DFT results

- InMoO3 (R3c): r²SCAN net magnetization 0.00 μ_B/atom
- InVO4 (I41/a): GGA-PBEsol E_f -2.04 eV atom⁻¹
- IrO(AsO4) (C2/c): r2SCAN+rVV10 net magnetization 0.00 μ_B/atom
- Lu2Fe4GeSiC2 (Pmma): r²SCAN crystal density 8.70 g/cm3, energy above the convex hull of competing phases 12 meV per atom, cohesive energy per atom 5.51 eV atom⁻¹, density of states at the Fermi level 0.29 per eV per atom